DFT results

We ran DFT (PBEsol) on Hf,C-codoped wurtzite AlN with 2.08% of the cation sites occupied by Hf and 2.08% of the anion sites by C (stress-free, one quasi-random Al47HfCN47 cell, lowest unconstrained path found for polarization reversal in 48 formula units) (remark: not checked against measurements) and found that its ferroelectric switching barrier is 83.6 meV per formula unit.
When polar orthorhombic (Pca21) ZrO2 with Mg on 3.12% of the cation sites and Ta on 6.25% of the cation sites (stress-free, one quasi-random Zr29Ta2MgO64 cell, uniform polarization reversal with the polar and spacer layers swapping roles) is calculated with r2SCAN+rVV10 (remark: not checked against measurements; the band's highest image may be no saddle; another path to the same state is lower), the ferroelectric switching barrier is 89.2 meV per formula unit.
When Mg-doped polar orthorhombic (Pca2_1) ZrO2 with Mg on 3.12% of cation sites, compensating vacancies on 1.56% and uncompensated vacancies on 1.56% of the O sites (stress-free, one quasi-random Zr31MgO62 cell, uniform polarization reversal with oxygen crossing the cation planes, through Pbcm) is calculated with r2SCAN+rVV10 (remark: not checked against measurements), the ferroelectric switching barrier is 121.9 meV per formula unit, the energy of the switched state relative to the initial state, with the dopant sites unchanged is 9.3 meV per formula unit and the P_sp (half the switching charge along c) is 65.5 μC/cm2.
We ran DFT (r2SCAN) on wurtzite-type AlN with yttrium substituted on 33.3% of the cation sites ((0001) film at -2% biaxial strain, one quasi-random Al32Y16N48 cell, lowest unconstrained path found for polarization reversal in 48 formula units) (remark: not checked against measurements) and found that its ferroelectric switching barrier is 21.6 meV per formula unit.